First-principles data

Formula; Symmetry; Method; Formation energy [eV per atom]; experiment
Y4CN; #74; r²SCAN; -0.82; -
Zn2Sn3O8; #186; HSE; -1.56; -
Y3SiSe2; Immm; r²SCAN+rVV10; -1.77; -
BiTiF7; #4; r²SCAN; -3.21; -
CaLaO(O2)F; #8; r²SCAN; -3.00; -
Be2GeO4; #82; r²SCAN; -2.40; -
monoclinic WO3; P21/c; r²SCAN; -2.31; formation enthalpy = -840 kJ/mol (yellow, 298 K)
Na2ScAlS4; #10; r²SCAN; -1.68; -
Cu3ZrO4; #12; r²SCAN+U; -1.76; -
BaB4O7; #62; r²SCAN; -2.81; -
Cs2ReN3; #9; r²SCAN; -0.44; -
ZnIr2Se4; #227; r²SCAN+rVV10; -0.47; -
In3GeO6; #206; r²SCAN; -1.65; -
MgSiN2; #26; r²SCAN; -1.30; -
Cu3WO6; #205; HSE; -1.27; -
KNa3CaFe3(PO4)4; #6; r²SCAN; -2.31; -
Mg12SeS22; #147; HSE; -1.05; -
Li2Ga3AsTe4; #36; r²SCAN+rVV10; -0.63; -
MgCdS2; #160; r²SCANh; -1.25; -
Hf3Ti2TaN6; #12; r²SCAN; -1.75; -
alpha-AlF3; -; r²SCAN; -3.87; formation enthalpy = -1504 kJ/mol (298 K)
TiP2O7; #100; r²SCAN+rVV10; -2.59; -
HBO2; C2; r²SCAN; -1.96; HBO2 (III, orthorhombic, Pnma): formation enthalpy = -188.5 kcal/mol (single crystal, 298 K, solution calorimetry)
MgAgP; F-43m; HSEsol; -0.41; -
CdInGaGeN4; #7; r²SCAN; -0.20; -
NaAgAl3Si; #129; r²SCAN; -0.07; -
Fe2OsBe2Si3; P4/mmm; r²SCAN; -0.26; -
Zr6CO2; #162; r²SCAN; -1.52; -
Sr6ScGa(BO3)6; #148; r²SCAN; -3.04; -
W2Se3S; #187; HSE06+D3; -0.70; -
BiTiTaO6; #33; r²SCANh; -2.72; -
Li2MgGe3; #63; r²SCAN+rVV10; -0.27; -